Calculated properties

| compound | symmetry | method | result |
|---|---|---|---|
| As6 Mn4 S3 | R3m | r²SCAN | largest spin moment within a sphere 3.04 μB |
| Au8 Ga2 In3 | C2/m | r²SCAN | reflectance (450 nm) 73 %; reflectance (550 nm) 77 %; reflectance (633 nm) 78 %; reflectance (650 nm) 77 % |
| In1 Pd4 Sc2 Y1 | R-3m | r²SCAN | absorption of a small sphere in water (400 to 700 nm) 26 μm²/μm³; absorption of a small sphere in water (700 to 1350 nm) 6.9 μm²/μm³ |
| DyWO4Cl | C2/m | r²SCAN | electron mass (at 3° from [10−1]) 1.1 m_e; electron mass (along b) 1.2 m_e; electron mass (at 25° from the normal to the ab plane) 2.0 m_e |
| ScTi2 | Cmcm | r²SCAN | colour CIELAB (L*) 79; colour CIELAB (a*) -1; colour CIELAB (b*) -1; colour CIELAB (C*) 2 |
| CsCl-type rubidium bromide | Pm-3m | r²SCAN+rVV10 | electron density of states mass 0.32 m_e; effective density of conduction states at 300 K 4.6e+18 per cm³; distance to the next conduction band 1.05 eV; hole mass 1.3 m_e; hole density of states mass 4.3 m_e; effective density of valence states at 300 K 2.2e+20 per cm³ |
| Cr1 Ir1 Ni1 V1 | Pmmm | r²SCAN | states at Fermi level with spin-orbit coupling 0.80 per eV per atom; cohesive energy with spin-orbit coupling 5.03 eV/atom |
| Ag5 In6 Sr3 | Pmmn | r²SCAN | states at the Fermi level 0.39 per eV per atom |